DFT results

Within HSE06 ΔSCF on r2SCAN geometries, a Ga atom (neighbours O at 1.82, 1.86 and 1.91 Å; H at 1.57 Å; nearest metal Ga at 3.12 Å; 1.57 Å from the defect) at an O vacancy holding one H (charge +1; as H on metal; the missing O was bonded to 1 In, 1 Ga and 2 Zn; nearest metals Ga at 1.9 Å, Zn at 2.4 Å, Zn at 2.5 Å, In at 2.8 Å and Ga at 3.3 Å) in amorphous InGaZnO4 (cooled at 270 K/ps) (remark: not checked against measurements; a learned potential made the glass; without the cell's charged background, about 0.2 eV higher per unit of positive charge) is found to have a gallium 2p core-level binding energy minus its mean value in the film without defects of 0.03 eV.